{"compound": "Cs2 O2 S2 W1", "space_group": "C2/c", "system": "(001) biaxial strain, ε = -2.25%", "method": "GGA-PBEsol", "energy relative to the unstrained cell [meV/atom]": 2.631, "mean in-plane stress, positive in tension [GPa]": -0.690}
{"compound": "Mg1 O2 Zn1", "space_group": "R3m", "system": "+3.6% biaxial (101̄0) strain at constant perpendicular cell length", "method": "rigid-ion Morse (force field)", "energy relative to the unstrained cell [meV/atom]": 26.74, "mean in-plane stress, positive in tension [GPa]": 9.226}
{"compound": "Cd3 Mg2 Te5", "space_group": "I4̄m2", "system": "[100] axis strained uniaxially by +0.8%", "method": "GGA-PBEsol", "energy relative to the unstrained cell [meV/atom]": 0.251, "uniaxial stress, positive in tension [GPa]": 0.296}
{"compound": "Al2 As4 Ga5 Sb3", "space_group": "R3m", "system": "(101̄0) biaxial strain, ε = -1.5%", "method": "r²SCAN", "energy relative to the unstrained cell [meV/atom]": 4.841, "mean in-plane stress, positive in tension [GPa]": -2.090}
{"compound": "Ca1 Cs1 P1", "space_group": "P4/nmm", "system": "+1% biaxial (001) strain at constant perpendicular cell length", "method": "r²SCAN", "energy relative to the unstrained cell [meV/atom]": 1.268, "mean in-plane stress, positive in tension [GPa]": 0.571}
{"compound": "Sr6ZrO8", "space_group": "Fm-3m", "system": "+1.5% uniaxial strain along [111]", "method": "GGA-PBEsol", "energy relative to the unstrained cell [meV/atom]": 1.682, "uniaxial stress, positive in tension [GPa]": 2.127}
{"compound": "Br1 Cs1 F6", "space_group": "R3̄m", "system": "(112̄0) biaxial strain, ε = +0.75%", "method": "r2SCAN+D4", "energy relative to the unstrained cell [meV/atom]": 0.165, "mean in-plane stress, positive in tension [GPa]": 0.170}
{"compound": "MgTe", "space_group": "F-43m", "system": "-1.2% uniaxial strain along [110]", "method": "DFT-LDA", "energy relative to the unstrained cell [meV/atom]": 0.574, "uniaxial stress, positive in tension [GPa]": -0.429}
{"compound": "RbBrF2", "space_group": "R-3m", "system": "-2.25% biaxial strain in the (0001) plane", "method": "GGA-PBEsol", "energy relative to the unstrained cell [meV/atom]": 1.538, "mean in-plane stress, positive in tension [GPa]": -0.411}
{"compound": "orthorhombic KNbO₃", "system": "shear strain of +3.38% between the [001] and [100] directions", "method": "r²SCAN", "energy relative to the unstrained cell [meV/atom]": 3.811, "shear stress [GPa]": 2.895}
{"compound": "Mo1 Zr5", "space_group": "C2/m", "system": "(001) biaxial strain, ε = -1.2%", "method": "PET-OMat-S (machine-learned potential)", "energy relative to the unstrained cell [meV/atom]": 2.282, "mean in-plane stress, positive in tension [GPa]": -1.421}
{"compound": "Ba1 Sr1 Te2", "space_group": "R3̄m", "system": "[112̄0] axis strained uniaxially by +3%", "method": "GGA-PBEsol", "energy relative to the unstrained cell [meV/atom]": 4.186, "uniaxial stress, positive in tension [GPa]": 1.159}